DFT results

PBEsol predicts that Li2ZnGeS4 (C2) has a lattice constant a of 7.861 Å, a lattice constant b of 10.18 Å, a lattice constant c of 5.559 Å, a density of 2.958 g/cm³ and a mean distance to the nearest neighbour of 2.285 Å. Experimentally, Li2ZnGeS4 (α, orthorhombic) has a density of 2.922 g/cm³ (X-ray density). HSE06 predicts that MgCd2HgTe4 (P3m1) has an elastic constant C33 of 67.72 GPa, an elastic constant C44 of 12.12 GPa, a Poisson's ratio (Hill average) of 0.338, a longitudinal speed of sound in a polycrystal of 3.196 km/s, a transverse speed of sound in a polycrystal of 1.583 km/s and an elastic Debye temperature of 161.8 K. r2SCAN predicts that rhombohedral K5AuP2 (potassium gold phosphide) (No. 166) has a bulk modulus of 23 GPa. r2SCAN predicts that Ga4SnSb2Te (Fmm2) (+1.6% biaxial strain in the (001) plane) has a lattice constant a of 8.866 Å, a lattice constant b of 26.54 Å, a lattice constant c of 12.22 Å, a density of 5.328 g/cm³, a mean distance to the nearest neighbour of 2.657 Å and a shortest distance from Sn to its first shell of neighbours of 2.614 Å. r2SCAN predicts that rhombohedral Be3HgZn3Te7 (beryllium mercury zinc telluride) (No. 160) has a formation energy of -0.42 eV/atom. LDA predicts that orthorhombic MoO3 (molybdic anhydride) (No. 63) (under biaxial strain of +0.8% in the (100) plane) has an energy relative to the unstrained cell of 1.004 meV/atom and a mean in-plane stress, positive in tension of 1.629 GPa. PBEsol predicts that triclinic PbBiAsO5 (No. 2) has a transverse speed of sound in a polycrystal of 1.706 km/s and an elastic Debye temperature of 223.2 K. HSE06+BSE gives CaB4O7 (Cmcm) a binding energy of the lowest direct exciton of 1.056 eV and a refractive index at 589 nm with excitons of 1.784. LDA gives orthorhombic intermetallic NbIr2 (No. 63) (remark: doubtful: it includes the strain energy of another functional's geometry) a formation energy of -0.48 eV/atom. rVV10 predicts that C12H4F4Cl2Se2 (P-1) (-1.5% uniaxial strain along [010], other dimensions held) (remark: doubtful) has a mean electron effective mass of 5.27 m_e. r2SCAN predicts that tetragonal YTi2N3 (yttrium titanium nitride) (No. 139) (under biaxial strain of +2% in the (001) plane) (remark: doubtful: the average over energy may be far from the value at the Fermi level itself, and can even change the other way) has a density of states within about 0.2 eV of the Fermi level of 0.413 states/eV per atom. LAK predicts that rhombohedral Mg2LuSbO6 (No. 146) (remark: doubtful: the cell isn't fully relaxed) has a volume of 11.6 Å³/atom. N12 predicts that monoclinic AgCd2AlSe4 (silver cadmium aluminum selenide) (No. 8) (uniaxial [100] strain of +3%, laterally clamped) has a calculated smallest direct gap of 0.187 eV. PBEsol predicts that orthorhombic Li2GeSe3 (No. 44) has a formation energy of -0.75 eV/atom. AM05 predicts that tetragonal intermetallic Mg5RhCu (No. 123) has a density of states within about 0.2 eV of the Fermi level of 0.404 states/eV per atom. r2SCAN gives WTeO6 (P-3) a mean electron effective mass of 0.52 m_e.